compound; symmetry; system; functional; remark; result; measured
LiVMoO6; C2/m; -; HSE06; -; calculated band gap 4.13 eV; -
ZrBe2; I41/amd; -; r2SCAN; -; energy of formation -0.14 eV/atom; -
Sc4Rh3Sn; Amm2; (001) surface; RPBE; -; adsorption energy of N by RPBE -0.56 eV; -
CuMg2InS4; I-42m; -; HSE06; -; calculated band gap 2.41 eV; -
Hf11Au6N6; Cmcm; (010) surface; r2SCAN; on the Hf side of (010), O next to Hf, H to Au and Hf; "barrier to splitting adsorbed H2O in r2SCAN 0.27 eV; transition-state energy for splitting H2O in r2SCAN -0.91 eV"; -
ThZrBi; P4/nmm; (113) surface; r2SCAN+rVV10; -; work function 3.33 eV; -
CaSmAlSiO6; R3; -; r2SCAN; -; volume 9.8 Å³/atom; -
Cs3Ta2As4O12Cl; P-1; -; r2SCAN; -; net moment 0.00 μB/atom; -
Ni7O8; Cmmm; -; HSE06; -; calculated band gap 2.15 eV; -
Dy2CuGa2O7; Pnnm; -; r2SCAN; -; "shear modulus 67 GPa; Young's modulus 174 GPa"; -
Lu12BiTa3O28; P2; -; r2SCANh; -; calculated band gap 3.35 eV; -
K2SeCl4; I4/mmm; S-on-Cl substitution (SCl); the study of a defect (r2SCAN+rVV10, against HSE06's band edges); -; defect's formation energy in mid-gap, under the growth that favours it 0.90 eV; -
Ba4Sn3O10; I4/mmm; -; HSE06; -; calculated band gap 3.13 eV; -
Hf4Zr3SbO16; P1; -; r2SCAN; -; "shear modulus 88 GPa; Young's modulus 227 GPa"; -
wurtzite ZnSe; P63mc; -; an optimally tuned hybrid with spin-orbit coupling; -; calculated band gap 2.92 eV; band gap 2.8 eV (wurtzite)
D022 NbGa3; -; -; r2SCAN+rVV10; -; bulk modulus 141 GPa; -